Compound; Symmetry; Case; Functional; Result
CdPtS2; P4/mmm; -; LDA (VWN); "density of states within about 0.2 eV of the Fermi energy 0.326 states/eV per atom; mean Fermi speed 8.762 10⁵ m/s"
CdTe; Fm-3m; on the lattice of MnTe; GGA-PBEsol; "density of states within about 0.2 eV of the Fermi energy 0.397 states/eV per atom; mean Fermi speed 6.669 10⁵ m/s"
HgPt3; Pm-3m; (111)-plane biaxial strain: -0.8%; SCAN; "density of states within about 0.2 eV of the Fermi energy 0.950 states/eV per atom; mean Fermi speed 4.052 10⁵ m/s; E_strain 0.806 meV/atom; average in-plane normal stress (+ tensile, − compressive) -1.255 GPa"
HgSiBi2; P3m1; at the lattice parameters of CdSiBi2; GGA-PBE; "density of states within about 0.2 eV of the Fermi energy 0.516 states/eV per atom; mean Fermi speed 4.596 10⁵ m/s"
PtCo3; Pm-3m; under an applied pressure of 15 GPa; GGA-PBEsol; "density of states within about 0.2 eV of the Fermi energy 1.214 states/eV per atom; mean Fermi speed 3.391 10⁵ m/s; degree of spin polarisation around E_F -52.21 %; largest atomic spin magnetic moment 1.645 μ_B"
RuHfPb2O6; Fm-3m; -; GGA-PBEsol; "density of states within about 0.2 eV of the Fermi energy 0.303 states/eV per atom; degree of spin polarisation around E_F -76.91 %; largest atomic spin magnetic moment 1.357 μ_B"
NiZrSi2; Pmc21; (100)-plane biaxial strain: +1.5%; r²SCAN; "density of states within about 0.2 eV of the Fermi energy 0.536 states/eV per atom; E_strain 6.015 meV/atom; average in-plane normal stress (+ tensile, − compressive) 4.298 GPa"
Ga2PCl; R-3m; -; GGA-PBEsol; "density of states within about 0.2 eV of the Fermi energy 0.342 states/eV per atom; mean Fermi speed 6.761 10⁵ m/s"